Simulation summary

| Formula | Symmetry | Case | Method | Remark | Result |
|---|---|---|---|---|---|
| GaSb | F-43m, cubic | under uniaxial strain perpendicular to (110), in-plane lattice parameters fixed | r²SCAN | - | E_strain at tensile strain ε = 18% 208.3 meV per atom; E_strain at tensile strain ε = 21% 265.5 meV per atom; E_strain at tensile strain ε = 24% 324.3 meV per atom; E_strain at tensile strain ε = 27% 383.6 meV per atom; E_strain at tensile strain ε = 30% 441.9 meV per atom |
| reaction of AlH(CH3)I with HI to form AlHI2 and CH4 in the gas phase | - | - | ωB97X-D3(BJ) | - | length of the newly formed Al–I bond in the first product 2.44 angstrom; Mayer bond order (MBO) of the newly formed Al–I bond in the first product 1.25; Hirshfeld partial charge on the Al atom of the first product 0.41 e; interatomic distance R(H-C) of the newly created bond in the second product 1.10 angstrom; Mayer's bond order for the new hydrogen-carbon bond in the second-listed product 1.00 |
| aqueous conversion of [Bi(C2H7NO)(OH)(H2O)3]²⁺ (pentagonal pyramidal, singlet, ligand bound by 1 alcohol OH and 1 amine N, protonated at coordinated alcohol O) to [Bi(C2H6NO)(H2O)4]²⁺ (pentagonal pyramidal, singlet, ligand bound by 1 alcohol O and 1 amine N) | - | balanced by liquid water; ligand, in any protonation state: ethanolamine | ωB97M-V/SMD//B3LYP-D4 with no outer waters | not checked against measurements | ΔG° at 25 °C 1.4 kJ mol⁻¹ |
| clean Al(111) | - | O atom (bonded to 3 Al of the surface; one of 2 alike) of the adsorbed product of the step O2 → O* + O* (O2 dissociates at its O-O bond), surface coverage 0.91 nm⁻² | PBEsol ΔSCF on r²SCAN+rVV10 geometries | not checked against measurements; the product may have lower forms | E_B(O 1s) + Φ(adsorbate-free surface) − E_B(O 1s of O bonded to 2 H in gas-phase H2O) -4.68 eV |